compound & space group & system & theory & result \\
\hline
Ti3MoAl2 & P-3m1 & elements: metals & r²SCAN & lowest energy change on exchanging the positions of two dissimilar atoms 0.35 eV \\
RbBa2P5O15 & Pc & - & r²SCAN+rVV10 & ΔEf -2.71 eV atom⁻¹ \\
MgAlCrO4 spinel & Imma & (110) surface plane & r²SCAN+U & IP 5.19 eV \\
Y2CH & R-3m & - & GGA-PBEsol & shear elastic modulus 43 GPa; Young's modulus 110 GPa \\
Mg4Te3Se & P-43m & temperature: 300, bands: hse06, carriers: electrons, doping: 19 & AMSET without the carriers' screening of phonons (r²SCAN's bands fitted to HSE06's, with spin-orbit coupling) & AMSET electron drift mobility at T = 300 K 194 cm² V⁻¹ s⁻¹; second-best-axis μn at 300 K computed with AMSET 194 cm² V⁻¹ s⁻¹; relative contribution of polar optical phonons to electron scattering in the pure crystal at 300 K 94 %; intrinsic electron–polar-phonon scattering rate at 300 K 37.4 per ps; electron mobility at n = 10¹⁹ cm⁻³ and 300 K (AMSET) 89 cm² V⁻¹ s⁻¹; electrical conductivity at an electron concentration of 10¹⁹ cm⁻³ and 300 K (AMSET) 143 S/cm \\
Na5Mn3Sb2O10 & P1 & - & r²SCAN+U & average volume per atom 12.0 Å³/atom \\
dolomite-type MgSn(BO3)2 & - & - & HSE & calculated direct gap Eg^dir 6.00 eV \\
Mg2SeS & R-3m & temperature: 900, bands: hse06, carriers: electrons, doping: 19 & phonons at Γ and the response to a field (r²SCAN+rVV10) & static dielectric constant used in AMSET 15.3; effective polar optical phonon energy 45 meV \\